DFT results

crystal	symmetry	method	remark	formation energy from the elements [eV/atom]
Ti2Si	P63/mmc	DFT (LDA)	doubtful: it includes the strain energy of another functional's geometry	-0.69
TiIrGe	Pnma, no. 62	r2SCAN+D3(BJ)	doubtful: it includes the strain energy of another functional's geometry	-0.80
ScZrIn	P63/mmc	DFT-PBEsol	-	-0.36
lithium sodium carbonate	P63/mmc, no. 194	DFT-HSE06	-	-1.73
La4In3GaO12	P-1, no. 2	DFT-r2SCAN	-	-2.87
AsTe2	C2/m	DFT-r2SCAN	-	0.04
post-perovskite CaRhO3	-	MACE-MPA-0 (machine-learned potential)	-	-1.84
Sc3RhGa2	P4/mmm	optB88-vdW	doubtful: it includes the strain energy of another functional's geometry	-0.78
In5GaSe6	Cm, no. 8	rev-vdW-DF2	-	-0.49
TiTaW	P3m1	vdW-DF	doubtful: it includes the strain energy of another functional's geometry	-0.03
Mg2GeO4	Pnma	DFT-PBEsol	-	-2.44
Sr2CaIn4O9	R32, no. 155	SevenNet-0+D3(BJ) (machine-learned potential)	-	-2.13
Ir2CoAl	P3m1, no. 156	MS0	doubtful: it includes the strain energy of another functional's geometry	-0.21
VSiGe	P3212, no. 153	DFT-HSE06	doubtful: it includes the strain energy of another functional's geometry	-0.33
TiNbAl	P63/mmc, no. 194	DFT-HSE06	doubtful: it includes the strain energy of another functional's geometry	-0.41
rubidium orthosilicate	P-1, no. 2	DFT-PBEsol	-	-2.04
Nb2MoSiGe	Pmc21, no. 26	SCAN	doubtful: it includes the strain energy of another functional's geometry	-0.46
Rh2B	Pnma, no. 62	DFT-HSE06	doubtful: it includes the strain energy of another functional's geometry	-0.32
LaSc2Ga4	Immm	DFT-r2SCAN	-	-0.71
PtAg3	I4/mmm	DFT-r2SCAN	-	-0.01
Ba3AlO	Pm-3m, no. 221	MACE-MPA-0 (machine-learned potential)	-	-1.10
Sc2ZrNiCu2AlGa2	Amm2, no. 38	DFT-PBEsol	-	-0.56
Mo5WSi2	P-4m2	RPA@r2SCAN	-	-0.24
MnAu6CdAg	Cm, no. 8	SOGGA	doubtful: it includes the strain energy of another functional's geometry	-0.09